Computed values

rev-vdW-DF2 predicts that CH3OH adsorbed on Ru(10-15) precovered with trimethylenemethane at 2.2 per nm² (1.35 nm² cell, tmm: trimethylenemethane) (remark: the layer rearranges into a lower form than its reference; the layer has a lower arrangement that the search missed; the search may have missed a lower arrangement of the layer) has a net Bader charge of the adsorbate of -0.03 e, a change in surface work function after adsorption of -0.24 eV and a highest harmonic wavenumber of the adsorbate of 3141 cm⁻¹.
PBEsol + Kubo-Greenwood gives amorphous Ni48Al12N40 (melt-quenched, begun with parallel moments, atoms at rest) (remark: this method missed its lab check on glasses; the true value may be far higher, owing to localization; some light atoms bonded to each other; partly a metal with trapped N2 molecules; its elements have begun to separate, so it may depend on the cell's size; not fully relaxed; a learned potential made the glass) a residual resistivity of the spin channel parallel to the starting moments of 640 μΩ cm and a ρ_0 of the antiparallel-spin channel alone, relative to the starting moments of 630 μΩ cm.
ωB97M-V/SMD//B3LYP-D4 gives the NH3-assisted hydrolysis of the Si–H bond in SiF3-H in aqueous solution (3 additional explicit water molecules, 1 M etchant, associative mechanism) (remark: this method missed its lab check) a gas-phase electronic term ΔE‡_gas of the Gibbs energy of activation at 25 °C of 161.0 kJ mol⁻¹, an implicit-solvent correction to the activation free energy at 25 °C of -62.2 kJ mol⁻¹, a ΔZPVE term in ΔG‡ (25 °C) of -11.8 kJ mol⁻¹, a thermal enthalpy correction to ΔG‡ (excluding ZPE) at 25 °C of -4.9 kJ mol⁻¹ and a -TΔS term in the Gibbs free energy barrier at 25 °C of 10.2 kJ mol⁻¹.
RPBE//rev-vdW-DF2 predicts that the reaction RuCp2* → Ru(cyclo[CCHCHCHCH])(Cp)* + H* on Al-terminated RuAl(100) precovered with 3.1 CH3CH(CH2)CH3 per nm² (A = 1.61 nm²) (remark: the saddle has no imaginary mode on a rigid slab) has a saddle-point energy with respect to the gaseous reactant of 3.01 eV and a ΔE_a,app (covered − clean), with gas-phase reference states of 1.55 eV.
HSE06 predicts that near-interface In_Si in an a-SiO2/a-InGaZnO4 stack (5.5 Å from interface 1 in a-SiO2, coordinated by 4 O) (remark: one site in one model; this method missed its lab check) has an optical (vertical) transition level ε_opt(0→-1) with respect to the valence band maximum of amorphous InGaZnO4 of 2.93 eV, a reorganisation energy released in charge state -1 after vertical charge transition from 0 of 2.00 eV, an optical (vertical) transition level ε_opt(-1→0) with respect to the valence band maximum of amorphous InGaZnO4 of 0.09 eV, a reorganisation energy released in charge state 0 after vertical charge transition from -1 of 0.84 eV and a mass-weighted atomic displacement on charge capture or emission, ΔQ (0/-1) of 7.3 amu^½ Å.
HSE06 gives antimony replacing nitrogen in AlN (charge +2, spin 1, about Cs symmetry, nucleus: Al with 3 N at 1.85 to 1.86 Å and 1 Sb at 2.44 Å, 2.44 Å from the atom with the most spin) (remark: the isotropic part lacks core polarization) an isotropic ²⁷Al HFCC of -7.17 MHz and a ²⁷Al anisotropic hyperfine constant b (A∥ = a + 2b) of 1.65 MHz.
HSE06-D3(BJ) on r2SCAN+rVV10 geometries predicts that one He atom on free-standing monolayer H-phase MoS2 with a single S → O substitution in the upper S layer (in the upper-side physisorption well) has a computed band gap at Γ for a periodic sheet of 81 atoms of 2.12 eV.
PBEsol on r2SCAN+rVV10 geometries predicts that a freestanding 10-cation-layer (010) slab cleaved from bulk C2/m β-Ga2O3 (Miller indices referred to a 12.2 × 3.0 × 5.8 Å cell, 3 NH3 adsorbed per 69 Å² surface cell on each side) (remark: not checked against measurements; sensitive to the arrangement of H) has an unsigned vacuum potential jump ΔV_vac between opposite faces of 0.00 eV.
r2SCAN+rVV10 gives the reaction Ge-S + H2S → Ge-SH + H-S of one molecule with one Ge-S bond in GeS2 in the amorphous state (a single typical 2.21 Å bond between the attacked Ge (bound to 4 S) and the leaving S (bound to 2 Ge, bond angle 98°)) (remark: this method missed its lab check on reaction energies; a learned potential made the glass) a Δ_rG at 25 °C and gas partial pressures of 1 bar each of 1.13 eV, a Δ_rG at 400 °C and gas partial pressures of 1 bar each of 1.67 eV and a Δ_rG at 900 °C and gas partial pressures of 1 bar each of 2.33 eV.
r2SCAN on HSE06 geometries gives Hf on Al's site next to Mg on Al's site in θ-Al2O3 (C2/m) (charge +1, spin 1/2, on the Al site with 6 O at a mean 1.93 Å and the Al site with 6 O at a mean 1.93 Å, about C1 symmetry) (remark: HSE06, which gave the structure, may spread the hole too far) a total spin population on the Al atoms of -0.02 electrons, a total spin population on the Hf atoms of 0.00 electrons, a total spin population on the Mg atoms of 0.00 electrons and a total spin population on the O atoms of 1.02 electrons.
HISS predicts that a Ge dangling bond (backed by two Ge and one Si) near the interface of SiO2 on relaxed Si0.25Ge0.75(001) (0.5 Å into the Si0.25Ge0.75 from interface 2, total charge 0, reaction: Ge-H + H2O → Ge-OH + H2) (remark: one path at one site in one model; the products have a lower arrangement; not checked against measurements) has a barrier height for the reverse reaction of 1.10 eV and a reaction energy, ΔE of 1.10 eV.
transition-state theory on r2SCAN+rVV10 predicts that one NO molecule in normal-density SiO2 continuous random network generated by bond switching (at one cell's bottleneck, in a ring of 7 Si and 7 O atoms, centred 2.33 Å from the nearest atom of the undisturbed glass, closest contact N to O 2.56 Å) (remark: not checked against measurements; the glass is a bond-switching model; the search can miss sites where the gas takes an electron or reacts; uncertain by an order of magnitude or more; a real film may be far more permeable) has a log10 of that cell's dilute-gas permeability in mol/(m s Pa) at 25 °C of -22.8, a log10 of that cell's dilute-gas permeability in mol/(m s Pa) at 200 °C of -20.1, a log10 of that cell's dilute-gas permeability in mol/(m s Pa) at 400 °C of -18.7 and a log10 of that cell's dilute-gas permeability in mol/(m s Pa) at 900 °C of -17.1.
RPBE//rev-vdW-DF2 predicts that O adlayer on the Al-terminated Ni2Al3(10-11) surface (A = 1.21 nm²) (remark: not checked against measurements; the surface itself rearranges; may be far too high, as forms that rebuild the surface were set aside) has an E_f per adsorbate at 13.2 nm⁻² (average, referenced to O2(g)) of -3.93 eV and an E_f per adsorbate at 15.7 nm⁻² (average, referenced to O2(g)) of -3.75 eV.
LAK on r2SCAN geometries predicts that an In atom (bonded to 5 O; 3.79 Å from the defect) at an O vacancy holding one H (charge -1; as H on metal; the missing O was bonded to 4 In; nearest metals In at 2.0 Å, In at 2.2 Å, In at 2.3 Å, In at 2.4 Å and Zn at 3.3 Å) in amorphous indium zinc oxide with an atomic In:Zn ratio of 5:1 (remark: such values missed their lab check, which had only other elements; a learned potential made the glass; it may ionize in a larger cell; metals trap two of the electrons, and in HSE06 such forms are almost never as stable as charge +1) has a C_Q (e²qQ/h) of ¹¹⁵In of -115 MHz.
LAK on r2SCAN geometries predicts that an O atom (bonded to 1 In, 2 Ga and 1 Zn; to 1 In and 2 Ga without the defect; 3.83 Å from the defect) at an O vacancy holding one H (charge -1; as H on metal; the missing O was bonded to 1 In and 2 Ga; nearest metals In at 1.7 Å, Ga at 1.9 Å, Ga at 1.9 Å, Ga at 3.2 Å and Ga at 3.6 Å) in amorphous oxide with a metal composition of In:Ga:Zn = 1:4:1 (remark: such values missed their lab check; a learned potential made the glass; metals trap two of the electrons, and in HSE06 such forms are almost never as stable as charge +1) has an oxygen-17 quadrupolar coupling C_Q of 4.11 MHz.
LAK on r2SCAN geometries predicts that a Zn atom (bonded to 4 O; 3.56 Å from the defect) at an O vacancy holding two H (charge +2; as one H on metal and a hydroxyl; the missing O was bonded to 4 Zn; nearest metals Zn at 1.8 Å, Zn at 2.1 Å, Zn at 2.7 Å, Zn at 2.9 Å and Ga at 3.5 Å) in amorphous oxide with a metal composition of In:Ga:Zn = 1:3:6 (remark: such values missed their lab check; a learned potential made the glass) has a nuclear quadrupole coupling constant C_Q of ⁶⁷Zn of 17.2 MHz.
HSE06 gives wurtzite AlN with 8.33% Fe on the cation sublattice (stress-free, Al44Fe4N48 SQS supercell, one configuration) (remark: the same calculation in r2SCAN+rVV10 missed its lab check) an ε_xx^∞ (x ⊥ c) of 4.39 and an electronic dielectric constant along [0001] of 4.59.
HSE06 gives N on B's site next to interstitial H in h-BN (P63/mmc) (at the measured lattice, charge 0, spin 1/2, about Cs symmetry, nucleus: B with 3 N at 1.45 to 1.48 Å, 2.51 Å from the atom with the most spin, mean of 2 alike) an e²qQ/h for ¹¹B of 3.45 MHz, an asymmetry parameter of the electric-field-gradient (EFG) tensor of 0.16, a Voronoi spin population of the atom of 0.035 electrons, a local s-channel spin population (PAW-sphere projection) of 0.003 electrons and a spin-up minus spin-down p occupation in the atom's PAW sphere of 0.018 electrons.
PW6B95-D3(BJ) on a saddle from the learned potential OrbMol-v2 gives the gas-phase insertion Ru(CH3)Cp(CO)2 + SiF2 → Ru(SiF2CH3)Cp(CO)2 (remark: not checked against measurements; DFT didn't confirm this saddle) a TS electronic energy relative to the isolated reactants (singlet surface, step 2 of 2) of 26.0 kJ mol⁻¹.
r2SCAN predicts that the recoil ejection of HfS from the surface of reconstruction of clean monoclinic HfO2(001) in which S was then put in place of O at 11.4 per nm² (kick along the outward surface normal applied to HfS as a unit, bridging ligands included, 2 Hf-O, 4 Hf-S and 2 S-Hf surface bonds, Hf 1.36 Å beneath the topmost atom, 1.06 nm² supercell, T = 0 K) (remark: not checked against measurements) has an unrelaxed removal energy of neutral HfS (all atoms fixed) of 15.55 eV.
RPBE//rev-vdW-DF2 gives the dissociation SiCl4* → SiCl3* + Cl* on the mixed Ru/Si-terminated RuSi(110) surface (CsCl structure) precovered with 2.1 tmm per nm² (0.97 nm² cell, tmm: trimethylenemethane) (remark: DFT didn't follow the whole path; the reactant is unbound in this method, so this means little) an energy barrier for the surface reaction from the adsorbed initial state of 1.24 eV.
r2SCAN ΔSCF on r2SCAN+rVV10 geometries gives a surface O atom (bonded to H and 2 Zr, and to Hf of the adsorbate; 0.2 Å above the adsorbate-free surface's top heavy atom) beside the adsorbed product of the step O-HfCl3* + H2O → O-HfCl2(OH)* + HCl (earlier: HfCl4 binds at O-H and loses Cl as HCl) on hydroxylated monoclinic ZrO2(001), with 7.5 bridging OH per nm² (coverage 0.93 per nm²) (remark: its lab check passed, but had no case like this; the product may have lower forms) an O 1s binding energy (referenced to the vacuum level of the adsorbate-free surface, calibrated to one measured line) of 537.09 eV, a XPS chemical shift of O 1s from the substrate component of 2.07 eV, an initial-state component of the O 1s binding energy shift with respect to the substrate line of 0.99 eV and a final-state (screening) contribution to the O 1s binding energy shift from the substrate line of 1.08 eV.
HSE06 gives an O atom (bonded to 4 Hf at 2.06 to 2.44 Å; 4.1 Å from the defect's centre; 2.8 Å into the amorphous HfO2 from the interface) at interstitial O (charge -2; 0.3 Å into the amorphous SiO2 from the interface) in a stack of amorphous HfO2 on an amorphous SiO2 substrate (remark: one small model of the interface; includes a wider rearrangement of the stack; atoms move off their sites) an IAO partial charge on O in the ground state of -0.82 e.
CCSD(T)//ωB97X-D3(BJ) predicts that the gas-phase protolysis Al(CH3)I2 + HI → AlI3 + CH4 (remark: the same calculation in ωB97M-V missed its lab check on activation energies; its basis overbinds saddles with such heavy atoms, so the barrier is probably too low) has a 298 K activation enthalpy for the singlet channel measured from the separated-reactant asymptote of 23.3 kJ mol⁻¹.